First-principles data

With PBEsol ΔSCF on r2SCAN+rVV10 geometries, we obtain for a surface Ru atom (bonded to 6 Al and 4 Ru, and to Mg of the adsorbate; level with the adsorbate-free surface's top heavy atom; one of 2 alike) beside reacted MgCp2 (split into C5H5Mg (on Al and Ru) and C5H5 (on Ru)) on bare RuAl(110) (coverage 1.00 per nm²) (remark: its lab check passed, but had no case like this; other products may be lower) a core-level Ru 3d5/2 binding-energy shift (relative to the substrate's own line) of -0.13 eV.